HSE03 predicts that the neutral lanthanum vacancy (3-fold site) in ordered La<sub>4</sub>As<sub>2.5</sub>P<sub>0.5</sub> in I-4 (28 atoms/cell) has an electronic density of states near the Fermi level (within about 0.4 eV) of 0.697 states/eV per atom.

PBEsol predicts that lead substituting for boron (site 2 of 5) in magnesium boride MgB<sub>7</sub> in C2/m (substituted fraction x = 1/56) (remark: doubtful: the cell isn't fully relaxed) has a ΔE<sub>sub</sub> of 6.77 eV.

vdW-DF-C09 gives the Sr-Mg-Ag compound SrMg<sub>4</sub>Ag<sub>2</sub> in P4<sub>2</sub>/mnm an electronic density of states near the Fermi level (within about 0.4 eV) of 0.433 states/eV per atom.

r2SCAN predicts that chlorine substituting for selenium (4-fold site) in zirconium selenide ZrSe<sub>2</sub> in Pca2<sub>1</sub> (substituted fraction x = 1/16) has a ΔE<sub>sub</sub> of 0.07 eV.

HSE06 predicts that a (001)-oriented surface of scandium silicide ScSi in Pnma (d<sub>slab</sub> = 7.9 Å) has a work function of 3.90 eV.

r2SCAN+SOC predicts that the lanthanum yttrium scandium selenide La<sub>3</sub>Y<sub>3</sub>ScSe<sub>8</sub> in R-3m has an electronic density of states near the Fermi level (within about 0.4 eV) of 0.510 states/eV per atom.

PBEsol+U+SOC gives B2 YRh a calculated band gap E<sub>g</sub> of 0.00 eV.

rev-vdW-DF2 gives Ag substituting for Sr in SrSiO3 in Pm-3m (1 in 8) a calculated largest gap near E<sub>F</sub> of 2.425 eV and a calculated electronic gap between occupied and empty levels of 0.000 eV.